Simulation summary

Ba2B7O8N3 (space group C2); r2SCAN; net magnetization 0.0 μB per atom
double perovskite Ba2CaMoO6; r2SCAN+rVV10; net magnetization 0.0 μB per atom
NaMoS2 (space group P-1); HSEsol; net magnetization 0.0 μB per atom
WIr2B3 (space group R32); r2SCAN; net magnetization 0.0 μB per atom
Pd7Pb (space group P4/mmm); PBE; net magnetization 0.0 μB per atom
Be2PN3 (space group Cc); r2SCAN; net magnetization 0.0 μB per atom
lithium calcium germanate (Li2CaGeO4) (space group I-42m); HSE06; net magnetization 0.0 μB per atom
potassium tetraiodopalladate(II) (K2PdI4) (space group P4/mmm); r2SCAN; net magnetization 0.0 μB per atom
La(CN2)I (space group P21/m); r2SCAN+rVV10; net magnetization 0.0 μB per atom
Ce2SbAs (space group R-3m); r2SCAN+rVV10 (remark: the magnetic order is undecided); net magnetization 0.0 μB per atom
LiZr2Sb3 (space group P-4m2); r2SCAN; net magnetization 0.0 μB per atom
HfW3O8 (space group P3m1); r2SCAN; net magnetization 0.0 μB per atom